Calculated properties

With HISS, we obtain for cubic TaNiSi [F-43m, #216] (+2% biaxial strain in the (001) plane, other dimensions held) a density of electronic states g(E) within roughly 0.2 eV on either side of the Fermi level of 0.462 states/eV per atom, an average Fermi velocity of 5.546 10⁵ m/s, a strain-induced change in total energy of 16.45 meV per atom and an average in-plane stress (σ_xx + σ_yy)/2 (tensile > 0) of 8.662 GPa.
Calculations on rhombohedral PtAu [R-3m, #166] with SG4 yield an enthalpy of formation of 0.03 eV atom⁻¹.
With BEEF-vdW, we obtain for tetragonal La4Co3IrGe4 [I-42m, #121] (remark: doubtful: it includes the strain energy of another functional's geometry) an enthalpy of formation of -0.62 eV atom⁻¹.
Calculations on orthorhombic SrSiO3 [P212121, #19] with PBEsol yield a computed E_g^dir of 4.884 eV.
Calculations on monoclinic Cd4SeTe3 [Pm, #6] with HSE06 yield a computed energy band gap of 1.30 eV.
Calculations on monoclinic Sn3O4 [P21/c, #14] (+2.4% biaxial strain in the (100) plane) with r²SCAN+rVV10 yield a largest O–ligand distance in the first coordination shell of 2.127 Å and an out-of-plane strain ε_⊥ for the (100) orientation of -1.449 %.
Calculations on cubic Mg3CdSe4 [P-43m, #215] with HSE06 (remark: doubtful: it includes the strain energy of another functional's geometry) yield a mixing energy relative to MgSe and CdSe in the F-43m structure of 0.323 meV per atom.
Calculations on BaMo2O4 [I41/amd] (on the lattice of CaMo2O4) with PBEsol+DMFT yield a largest local d moment surviving at long times in the paramagnet of 1.497 μ_B and a largest instantaneous d-shell magnetic moment of 2.083 μ_B.
Calculations on tetragonal TiRh2Al3 [P4/mmm, #123] (+1.5% biaxial strain in the (001) plane) with AM05 yield a density of electronic states g(E) within roughly 0.2 eV on either side of the Fermi level of 0.404 states/eV per atom, a strain-induced change in total energy of 4.484 meV per atom and an average in-plane stress (σ_xx + σ_yy)/2 (tensile > 0) of 3.469 GPa.
With PBEsol, we obtain for monoclinic HfMnAu4 [C2/m, #12] (remark: without LO-TO splitting) an ω_max(Γ) of 190 cm⁻¹.
With HSE06, we obtain for Na2InGaSe4 [I-4] (at 1.5 GPa) a mean atomic volume of 27.2 Å³/atom.
Calculations on orthorhombic Fr2Cs2CuBr3 [Cmmm, #65] with BLYP+SOC yield a mean atomic volume of 56.4 Å³/atom.
Calculations on rhombohedral Sc2Cu3Ga [R-3m, #166] with r²SCAN+D3(BJ)-ATM yield an enthalpy of formation of -0.39 eV atom⁻¹.
Calculations on trigonal CsLaSe2O8 [P-3m1, #164] with PBEsol yield a conduction-band effective mass of 0.80 m_e.
With PBEsol, we obtain for tetragonal Zr2TiAg [P42/mmc, #131] a lowest optical-branch frequency at the BZ center (negative for an imaginary mode) of 92.51 cm⁻¹, a phonon contribution to the basal-plane electrical resistivity at room temperature of 66.85 μΩ-cm, a c-axis electron-phonon resistivity at room temperature of 60.00 μΩ-cm, an electron-phonon coupling constant λ of 0.843 and an average distance an electron travels between collisions at room temperature of 1.990 nm.
Calculations on B2NP [R3m] (+0.75% biaxial strain in the (0001) plane) with SOGGA yield a density of electronic states g(E) within roughly 0.2 eV on either side of the Fermi level of 0.024 states/eV per atom, a strain-induced change in total energy of 1.367 meV per atom and an average in-plane stress (σ_xx + σ_yy)/2 (tensile > 0) of 3.687 GPa.